Simulation summary

Q: What does DFT (r2SCAN) give for LaGaAl (P-6m2)?
A: The reflectivity for light of wavelength 450 nm is 48 %, the reflectivity for light of wavelength 550 nm is 45 %, the reflectivity for light of wavelength 633 nm is 45 % and the reflectivity for light of wavelength 650 nm is 46 %.

Q: What does DFT (r2SCAN) give for intermetallic Ag5Au6Zn (No. 12)?
A: The reflectivity for light of wavelength 450 nm is 39 %, the reflectivity for light of wavelength 550 nm is 86 %, the reflectivity for light of wavelength 633 nm is 93 % and the reflectivity for light of wavelength 650 nm is 93 %.

Task: estimate the DFT (r2SCAN) result for intermetallic Ba2Au2In (No. 65).
Answer: reflectivity for light of wavelength 450 nm 50 %, reflectivity for light of wavelength 550 nm 38 %, reflectivity for light of wavelength 633 nm 44 % and reflectivity for light of wavelength 650 nm 46 %

Task: estimate the DFT (r2SCAN) result for intermetallic WMo3 (No. 123).
Answer: reflectivity for light of wavelength 450 nm 59 %, reflectivity for light of wavelength 550 nm 58 %, reflectivity for light of wavelength 633 nm 58 % and reflectivity for light of wavelength 650 nm 58 %

Q: What does DFT (r2SCAN) give for intermetallic Mg5Ga2Sn2 (No. 64)?
A: The reflectivity for light of wavelength 450 nm is 73 %, the reflectivity for light of wavelength 550 nm is 75 %, the reflectivity for light of wavelength 633 nm is 77 % and the reflectivity for light of wavelength 650 nm is 77 %.

Q: What does r2SCAN+rVV10 give for radium lanthanum bromide (RaLaBr4) (No. 15)?
A: The reflectivity for light of wavelength 450 nm is 13 %, the reflectivity for light of wavelength 550 nm is 14 %, the reflectivity for light of wavelength 633 nm is 20 % and the reflectivity for light of wavelength 650 nm is 20 %.

Task: estimate the r2SCAN+rVV10 result for La6P5Se (No. 12).
Answer: reflectivity for light of wavelength 450 nm 29 %, reflectivity for light of wavelength 550 nm 30 %, reflectivity for light of wavelength 633 nm 32 % and reflectivity for light of wavelength 650 nm 32 %

Q: What does DFT (r2SCAN) give for Y2Ni3PdGa4 (P-4m2)?
A: The reflectivity for light of wavelength 450 nm is 52 %, the reflectivity for light of wavelength 550 nm is 53 %, the reflectivity for light of wavelength 633 nm is 57 % and the reflectivity for light of wavelength 650 nm is 59 %.

Q: What does DFT (r2SCAN) give for barium palladium antimonide (BaPd2Sb2) (No. 129)?
A: The reflectivity for light of wavelength 450 nm is 27 %, the reflectivity for light of wavelength 550 nm is 41 %, the reflectivity for light of wavelength 633 nm is 57 % and the reflectivity for light of wavelength 650 nm is 57 %.

Q: What does DFT (r2SCAN) give for zirconium indium silicide (Zr4InSi) (No. 124)?
A: The reflectivity for light of wavelength 450 nm is 44 %, the reflectivity for light of wavelength 550 nm is 51 %, the reflectivity for light of wavelength 633 nm is 56 % and the reflectivity for light of wavelength 650 nm is 56 %.

Q: What does DFT (r2SCAN) give for intermetallic Hf2Cu3Ga4 (No. 64)?
A: The reflectivity for light of wavelength 450 nm is 47 %, the reflectivity for light of wavelength 550 nm is 52 %, the reflectivity for light of wavelength 633 nm is 57 % and the reflectivity for light of wavelength 650 nm is 58 %.

Q: What does DFT (r2SCAN) give for intermetallic Os2MnAl (No. 225)?
A: The reflectivity for light of wavelength 450 nm is 57 %, the reflectivity for light of wavelength 550 nm is 58 %, the reflectivity for light of wavelength 633 nm is 56 % and the reflectivity for light of wavelength 650 nm is 56 %.

Task: estimate the DFT (r2SCAN) result for zirconium boride (Zr2B3) (No. 63).
Answer: reflectivity for light of wavelength 450 nm 48 %, reflectivity for light of wavelength 550 nm 48 %, reflectivity for light of wavelength 633 nm 50 % and reflectivity for light of wavelength 650 nm 50 %

Task: estimate the DFT (r2SCAN) result for C15 LaRh2 (Fd-3m).
Answer: reflectivity for light of wavelength 450 nm 53 %, reflectivity for light of wavelength 550 nm 59 %, reflectivity for light of wavelength 633 nm 67 % and reflectivity for light of wavelength 650 nm 69 %

Task: estimate the DFT (r2SCAN) result for intermetallic Sr3Cu4Zn4 (No. 12).
Answer: reflectivity for light of wavelength 450 nm 64 %, reflectivity for light of wavelength 550 nm 73 %, reflectivity for light of wavelength 633 nm 74 % and reflectivity for light of wavelength 650 nm 74 %

Q: What does r2SCAN+U give for bismuth manganese chromium oxide (BiMnCr2O8) (No. 65)?
A: The reflectivity for light of wavelength 450 nm is 26 %, the reflectivity for light of wavelength 550 nm is 23 %, the reflectivity for light of wavelength 633 nm is 25 % and the reflectivity for light of wavelength 650 nm is 25 %.